| Crystal | System | Functional | Remark | Result |
|---|---|---|---|---|
| amorphous In-Zn mixed oxide with a molar In-to-Zn ratio of 1:1 | Zn atom (bonded to 4 O at 1.96 to 2.06 Å), pristine structure from quench run 3 | LAK on r2SCAN geometries | such values missed their lab check; a learned potential made the glass | ⁶⁷Zn NQCC (C_Q) 18.4 MHz |
| Ca-substituted polar orthorhombic Hf0.5Zr0.5O2 with Ca on 6.25% of cation sites and 3.12% of the O sites vacant to compensate it | (001) growth plane, +2% biaxial strain, disorder represented by a single quasi-random Hf15Zr15Ca2O62 supercell | HSE06 on r2SCAN+rVV10 geometries | not checked against measurements | calculated band gap Eg (counting any defect levels) 5.03 eV |